Computed values

tetragonal germanium dioxide, tungsten incorporated on the germanium sublattice, each chemical potential set to the energy per atom of the pure element by r2SCAN with HSE06 band edges (remark: not checked against measurements) => formation energy with the Fermi level at midgap -1.12 eV, defect charge state q (EF at midgap) 1 e
orthorhombic yttrium fluoride, hydrogen incorporated on the fluorine sublattice, 8d lattice site, coordination shell of 3 yttrium and 8 fluorine atoms, mean distance 2.55 Å, assuming pure elemental reservoirs by rev-vdW-DF2 with HSE06 band edges (remark: not checked against measurements) => formation energy with the Fermi level at midgap 5.06 eV, defect charge state q (EF at midgap) 0.00 e
rock-salt PbSe (space group Fm-3m), Ir on Pb's site, with the pure elements as reservoirs by HSE06 (remark: a hybrid suits this metal reservoir poorly; not checked against measurements) => formation energy with the Fermi level at midgap 1.95 eV, defect charge state q (EF at midgap) 1 e, defect formation energy at the valence band maximum (q = +1) 1.59 eV
ordered Mg0.5Zn0.5O (space group No. 26), cerium incorporated on the zinc sublattice, ordered alloy, chemical potentials referenced to the elemental phases by rev-vdW-DF2 with HSE06 band edges (remark: an unsure finite-size correction; not checked against measurements) => formation energy with the Fermi level at midgap -3.76 eV, defect charge state q (EF at midgap) 2 e
wurtzite cadmium selenide, palladium incorporated on the cadmium sublattice, each chemical potential set to the energy per atom of the pure element by HSE06 (remark: a hybrid suits this metal reservoir poorly; not checked against measurements) => formation energy with the Fermi level at midgap 2.08 eV, defect charge state q (EF at midgap) 0.00 e, defect formation energy at the valence band maximum (q = +1) 1.80 eV, defect formation energy at the valence band maximum (q = 0) 2.08 eV, defect formation energy at the valence band maximum (q = -1) 3.26 eV
ordered Mg0.25Zn0.75Se (space group No. 215), cobalt incorporated on the magnesium sublattice, ordered alloy, chemical potentials referenced to the elemental phases by HSE06 (remark: a hybrid suits this metal reservoir poorly; not checked against measurements) => formation energy with the Fermi level at midgap 1.16 eV, defect charge state q (EF at midgap) 0.00 e, defect formation energy at the valence band maximum (q = 0) 1.16 eV
zincblende zinc sulfide (space group No. 216), carbon in an interstitial position, each chemical potential set to the energy per atom of the pure element by r2SCAN with HSE06 band edges (remark: a lower state may be missing; not checked against measurements) => formation energy with the Fermi level at midgap 5.43 eV, defect charge state q (EF at midgap) 0.00 e
ordered AlSb0.5As0.5 (space group No. 115), boron incorporated on the antimony sublattice, ordered alloy, chemical potentials referenced to the elemental phases by r2SCAN+rVV10 with HSE06 band edges (remark: not checked against measurements) => formation energy with the Fermi level at midgap 2.54 eV, defect charge state q (EF at midgap) -2 e
paraguanajuatite (bismuth selenide), fluorine in an interstitial position, each chemical potential set to the energy per atom of the pure element by HSE06 (remark: a lower state may be missing; not checked against measurements) => formation energy with the Fermi level at midgap -1.65 eV, defect charge state q (EF at midgap) -1 e, defect formation energy at the valence band maximum (q = +1) -1.99 eV, defect formation energy at the valence band maximum (q = -1) -1.23 eV
Aurivillius-phase strontium bismuth tantalate (space group No. 36), magnesium in an interstitial position, each chemical potential set to the energy per atom of the pure element by rev-vdW-DF2 with HSE06 band edges (remark: a lower state may be missing; not checked against measurements) => formation energy with the Fermi level at midgap -2.75 eV, defect charge state q (EF at midgap) 2 e
rhombohedral barium titanate, yttrium incorporated on the barium sublattice, each chemical potential set to the energy per atom of the pure element by r2SCAN with HSE06 band edges (remark: not checked against measurements) => formation energy with the Fermi level at midgap -1.61 eV, defect charge state q (EF at midgap) 1 e
ordered In0.25Al0.75P (space group No. 215), nitrogen in an interstitial position, ordered alloy, chemical potentials referenced to the elemental phases by HSE06 (remark: a lower state may be missing; not checked against measurements) => formation energy with the Fermi level at midgap 1.97 eV, defect charge state q (EF at midgap) 0.00 e, defect formation energy at the valence band maximum (q = +1) 1.22 eV, defect formation energy at the valence band maximum (q = 0) 1.97 eV, defect formation energy at the valence band maximum (q = -1) 3.32 eV